Calculated properties

Within HSE06 + SOC, holes in Li3AlN2 (space group Ia-3) is found to have a S (600 K, doping 1e+18 cm⁻³) of 798 μV K⁻¹, a S (600 K, doping 1e+19 cm⁻³) of 600 μV K⁻¹, a S (600 K, doping 1e+20 cm⁻³) of 402 μV K⁻¹ and a S (600 K, doping 1e+21 cm⁻³) of 203 μV K⁻¹.

TiGeO4 (space group I-4m2) was studied in DFT (r2SCAN) (remark: signs depend on the cell's orientation), where its electronic part of the linear electro-optic coefficient r51 equals 1.57 pm/V and its electronic part of the linear electro-optic coefficient r13 equals 1.60 pm/V.